Simulation summary

r²SCAN+SOC predicts that a magnesium dopant on a titanium site in TiCoNi2Al4 (space group P4/mmm) (substituted fraction x = 1/4) has a substitution energy of 1.16 eV.
optB88-vdW predicts that Hf4MoGe3 (space group C2/c) has a density of states within about 0.4 eV of the Fermi level of 0.539 states/eV per atom.
optB88-vdW gives RbCuC2(110) surface (space group P4/mmm) (thickness t = 9.5 Å) an ionization potential of 4.44 eV.
HSE06 predicts that K3NaH4S4 (space group P1) has a reflectance at 589 nm of 5.574 %, a refractive index at 589 nm of 1.618, an extinction coefficient at 589 nm of 0.000, a refractive index at 193 nm of 2.088 and an extinction coefficient at 193 nm of 0.304.
BEEF-vdW predicts that Au substituting for Pt (next to 6 Co, 4 Pd and 2 Pt) in Co5Pt2Pd (space group Pmm2) (1 in 8) has a density of states within about 0.4 eV of the Fermi level of 1.102 states/eV per atom, a spin polarisation near the Fermi level of -62.84 %, a net spin moment of the cell of 38.51 μB and a largest spin moment on one atom of 1.783 μB.
OFR2 predicts that a neutral zirconium vacancy defect (site 2 of 3) in Zr5C3N2 (space group R-3m) (40-atom supercell) has a density of states within about 0.4 eV of the Fermi level of 0.174 states/eV per atom.
PBEsol gives a phosphorus dopant on a nitrogen site (site 2 of 3) in Nb3CN2 (space group P-6m2) (substituted fraction x = 1/16) a substitution energy of 2.75 eV.
MACE-MPA-0 (machine-learned potential) predicts that a zinc dopant on a germanium site in Nb2BGe (space group P63/mmc) (substituted fraction x = 1/8) has a substitution energy of 0.94 eV.
r²SCAN predicts that a thallium dopant on an indium site (9-fold site) in La3NiIn5 (space group P31m) (substituted fraction x = 1/15) has a substitution energy of 0.23 eV.
r²SCAN gives a titanium dopant on a niobium site (site 2 of 2) in Nb2C (space group Pnma) (substituted fraction x = 1/16) a density of states within about 0.4 eV of the Fermi level of 0.469 states/eV per atom.
PBEsol+SOC gives Sb substituting for S in UPS (space group P4/nmm) (25% Sb) (remark: doubtful) a density of states within about 0.4 eV of the Fermi level of 1.508 states/eV per atom, a net spin moment of the cell of 5.033 μB, a largest spin moment on one atom of 1.542 μB and a largest orbital moment on one atom, in size of 2.109 μB.
PBEsol gives a neutral tin vacancy defect in MgIn2SnO6 (space group R3) (supercell size: 40 atoms, reference: pure elements) a defect formation energy of 11.28 eV.